Simulation summary

With DFT (r2SCAN), we obtain for Zr$_{2}$Si$_{3}$Ge in Pm, monoclinic (remark: doubtful: it includes the strain energy of another functional's geometry) an energy relative to the composition-weighted average of ZrGe$_{2}$ and ZrSi$_{2}$ in their Cmcm forms of 4.227 meV/atom.